Calculated properties

PBEsol + Landauer transport run on W substituting for Ni at the Σ5 (310)[001] symmetric tilt grain boundary in CsCl-type NiAl, 3.86 solute atoms per nm² (remark: the same calculation in r2SCAN missed its lab check on pure metals' clean boundaries; may not be converged) finished: specific resistance added to the clean boundary's = 0.287 fΩ m², specific resistance = 0.843 fΩ m², mean electron reflection probability = 45.9 %, Landauer conductance per area = 0.5443 ×10¹⁵ S/m²
RPBE run on B at the bcc Mo Σ17 (530)[001] symmetric tilt grain boundary, 1 solute atom per 0.87 nm² (remark: only its sign in r2SCAN was checked against measurements) finished: Rice-Wang change in the work of separation per solute atom (negative if embrittling) (solute at its most stable site on either fracture surface) = 0.21 eV
r²SCAN run on amorphous In-Ga-Zn-O (In:Ga:Zn = 1:1:2), O atom (bonded to 1 Ga and 2 Zn; 2.71 Å from the defect) at an O vacancy holding one H (charge -1; as H on metal; the missing O was bonded to 1 In, 1 Ga and 2 Zn; nearest metals In at 1.7 Å, In at 2.1 Å, Zn at 2.2 Å, Ga at 2.7 Å and Zn at 3.2 Å) (remark: not checked against measurements; a learned potential made the glass; metals trap two of the electrons, and in HSE06 such forms are almost never as stable as charge +1; includes a lasting rearrangement of the glass; without the cell's charged background, about 0.2 eV higher per unit of positive charge; with the core hole its sign may differ) finished: initial-state O 1s binding-energy shift (relative to its element's mean in the defect-free film) = -0.24 eV, initial-state O 1s binding-energy shift (relative to the same atom without the defect) = 0.43 eV
transition-state theory on optB88-vdW//r2SCAN+rVV10 run on Ge(100)-(2×1), with one H on each dimer atom, SiH2Cl2 adsorbed, 1.28 nm² cell, gas at 10 Pa (remark: not checked against measurements) finished: log10 of the equilibrium fractional coverage by the intact molecule, ignoring reactions (250 °C) = -8.8
LDA run on (Al, Sc)-codoped HfO2 in the antipolar Pbca structure (3.12% and 3.12% cation substitution, respectively, with compensating vacancies at 1.56% of O sites), fully relaxed, single Hf30AlScO63 SQS (remark: not checked against measurements) finished: shortest edge of the pseudocubic cell = 4.945 Å, middle edge of the pseudocubic cell = 4.985 Å, longest edge of the pseudocubic cell = 5.163 Å
B2GP-PLYP-D3(BJ)//ωB97X-D3(BJ) run on gas-phase dissociative ionization e⁻ + ZnEt(iBu) → ZnEt⁺ + iBu + 2 e⁻ (remark: not checked against measurements) finished: thermochemical threshold energy at 0 K = 9.81 eV
B3LYP-D4/C-PCM with no outer waters run on Zn(H2NSO3)(H2O)5⁺ (aq), octahedral, singlet, ligand bound by 1 amide N; ligand, in any protonation state: sulfamate finished: O-H bond length of the most positive H = 0.971 Å, zero-point energy = 434.6 kJ/mol, coordination number of Zn = 6
r²SCAN run on O vacancy in amorphous In–Ga–Zn–O with a cation ratio In:Ga:Zn of 5:1:6, S6 (162-atom structural model) (remark: a learned potential made the glass; not checked against measurements; the RPA puts such levels lower in energy) finished: transition level below conduction band (+2/0, between each charge's most stable site) = -0.38 eV
PBE0-D3(BJ) on r2SCAN+rVV10 geometries run on vitreous HfO2, one H2 molecule, bottleneck geometry for a single cell: centre to nearest atom of the empty glass 1.8 Å, ring composition 4 Hf and 4 O, shortest guest–glass separation H···O 1.74 Å (remark: not checked against measurements; a learned potential made the glass; for the intact gas, which may also react with the glass) finished: barrier to permeation (highest point of the easiest path through the glass, relative to the free gas) = 1.44 eV, barrier to diffusion (highest point of the easiest path through the glass, relative to the lowest site) = 1.52 eV
optB88-vdW//rev-vdW-DF2 run on reaction NiH(tmeda)Cl* + H* → Ni(tmeda)Cl* + H2* on Ni(111), tmeda: tetramethylethylenediamine (remark: this method puts whole depositions too far uphill) finished: reaction energy (each species adsorbed separately) = 0.77 eV
PBEsol (partly with r2SCAN force constants) + T-matrix and Boltzmann transport run on carbon (space group Fd-3m), Ca_C center, 1E20 defects/cc, defect charge -2, free-carrier scattering off (remark: the same calculation in r2SCAN missed its lab check on dopants that give free carriers; from a small supercell, whose images affect the defect strongly) finished: lattice thermal conductivity at 300 K (free paths limited by boundaries to 20 nm) = 61.4 W/(m K), lattice thermal conductivity at 300 K (free paths limited by boundaries to 100 nm) = 160 W/(m K), lattice thermal conductivity at 300 K (free paths limited by boundaries to 1000 nm) = 298 W/(m K)
HSE06 run on oxygen-vacancy–chlorine complex near the interface of an amorphous HfO2 film on amorphous In2O3, d_int = 2.4 Å (in a-In2O3, from interface #1) (remark: one site in one model; a lower structure may be missing; not checked against measurements) finished: binding energy (positive if bound) relative to a free Cl atom (Fermi level at the CBM of amorphous In2O3) = 1.13 eV
RPBE + a Boltzmann size-effect model run on YPd (space group Cmcm), monocrystalline, zero surface specularity, mean over crystallographic orientations (remark: not checked against measurements; its bulk resistivity comes from a calculation that missed its lab check) finished: thin-film resistivity at 295 K (5 nm thick) = 32.1 μΩ cm, thin-film resistivity at 295 K (10 nm thick) = 24.4 μΩ cm, thin-film resistivity at 295 K (20 nm thick) = 20.3 μΩ cm, thin-film resistivity at 295 K (50 nm thick) = 18.0 μΩ cm
ωB97M(2) with measured sublimation enthalpies run on reaction Rh(C2H4)2Cp(g) + 9 NH3(g) → Rh(s) + 9 HCN(g) + 31/2 H2(g) (remark: the same calculation in ωB97M-V missed its lab check) finished: reaction enthalpy at 298 K = 14.95 eV
rev-vdW-DF2 run on BHF adsorbed on the Ir (111) facet finished: shortest bond from adsorbate B to surface Ir = 2.06 Å, B-H bond length within the adsorbate = 1.21 Å, B-F bond length within the adsorbate = 1.33 Å
rev-vdW-DF2 run on bare (0001)-oriented ruthenium surface, ordered monolayer of the thiol C8H18S (R-SH → RS* + ½ H2, R = octyl), molecular coverage 3.97 nm⁻², 1 per periodic cell (remark: not checked against measurements) finished: reaction energy per molecule (from the uncoated surface and the gas, negative if favourable) = -2.74 eV, reaction energy per area (from the uncoated surface and the gas, negative if favourable) = -10.9 eV/nm², work function of the uncoated surface = 5.35 eV
PBEsol run on orthorhombic molybdenum hemicarbide, r²SCAN geometry, a < c < b setting finished: product ρλ of resistivity and mean free path (constant mean free path, along a) = 9.50 ×10⁻¹⁶ Ω m², product ρλ of resistivity and mean free path (constant mean free path, along b) = 13.8 ×10⁻¹⁶ Ω m², product ρλ of resistivity and mean free path (constant mean free path, along c) = 9.43 ×10⁻¹⁶ Ω m², product ρλ of resistivity and mean free path (constant mean free path, from the conductivity's mean over directions) = 10.6 ×10⁻¹⁶ Ω m²
rev-vdW-DF2//r2SCAN+rVV10 run on Cl-covered Si0.5Ge0.5(001)-2×1, strained to the lattice of Si (−2.0%), reaction GeH4(g) + Cl* → H* + GeH3Cl(g) (exchange with a surface group; the two bonds swap partners) at a surface Si atom, 2.36 nm² cell (remark: not checked against measurements; one random arrangement of the alloy) finished: adsorption energy before reaction (negative if bound) = -0.11 eV, reaction energy (from the separated reactants to the separated products) = 0.24 eV, reaction energy (from the separated reactants to the adsorbed products, before desorption) = 0.23 eV, desorption energy of the gaseous product = 0.01 eV
r²SCAN run on amorphous InGaZnO4 quenched at 3 K/ps, O atom (neighbours Ga at 2.01 Å (which has 5 O), In at 2.06 Å (5 O), Zn at 2.10 Å (4 O), In at 2.19 Å (6 O); 3.85 Å from the defect) at interstitial H (charge -1; as H on metal; nearest metals In at 1.8 Å, Ga at 2.1 Å, Ga at 2.6 Å, Ga at 2.8 Å and Ga at 2.8 Å) (remark: not checked against measurements; a learned potential made the glass; usually not the lowest form at this charge; includes a lasting rearrangement of the glass; without the cell's charged background, about 0.2 eV higher per unit of positive charge; with the core hole its sign may differ) finished: initial-state O 1s binding-energy shift (relative to its element's mean in the defect-free film) = 0.12 eV, initial-state O 1s binding-energy shift (relative to the same atom without the defect) = -0.43 eV
scalar-relativistic r2SCAN run on isolated neutral Au–Pb diatomic system, lowest state found, E_int/V_nn, with V_nn the nuclear repulsion energy (remark: not checked against measurements; lacks spin-orbit coupling, which matters here) finished: screening function (1.2 Å apart) = 0.00216, screening function (1.3 Å apart) = 0.00153, screening function (1.4 Å apart) = 0.00106, screening function (1.5 Å apart) = 0.000733, screening function (1.6 Å apart) = 0.000488, screening function (1.8 Å apart) = 0.000188
ωB97M-V//ωB97X-D3(BJ) run on the gas-phase dissociative ionization e⁻ + HfI → Hf + I⁺ + 2 e⁻ (remark: not checked against measurements; includes a large, rough spin-orbit shift; an atom's spin-orbit lowering may be too small) finished: thermochemical threshold energy at 0 K = 13.66 eV
r2SCAN+rVV10 on rescaled r2SCAN geometries run on AuAl2 (space group Fm-3m), interstitial O, under 1 bar each of H2O and H2, if no compound forms (remark: not checked against measurements) finished: log10 of the solubility in O atoms per host atom (100 °C) = -6.3, log10 of the solubility in O atoms per host atom (400 °C) = -3.9, log10 of the solubility in O atoms per host atom (800 °C) = -2.7
LAK on r2SCAN geometries run on amorphous In-Ga-Zn-O (In:Ga:Zn = 3:2:1), O atom (bonded to 2 Ga; 3.73 Å from the defect) at an O vacancy holding one H (charge +1; as H on metal; the missing O was bonded to 2 In, 1 Ga and 1 Zn; nearest metals Ga at 1.9 Å, Zn at 2.5 Å, In at 2.7 Å, In at 3.1 Å and In at 3.6 Å) (remark: such values missed their lab check; a learned potential made the glass) finished: quadrupole coupling C_Q of ¹⁷O = 5.20 MHz
HSE06 on r2SCAN geometries run on gallium monoarsenide (space group F-43m), Cu interstitial at the As-core Lomer dislocation, Burgers vector 1/2⟨110⟩, line along ⟨110⟩, glide plane (001), core structure: 5/7 ring, one defect per 16.0 Å of line (remark: not checked against measurements; includes the potential of a charged line, which depends on the cell; the crystal between the cell's cores is strongly sheared) finished: transition level above the bulk valence band (+1/-1, at the core) = 0.57 eV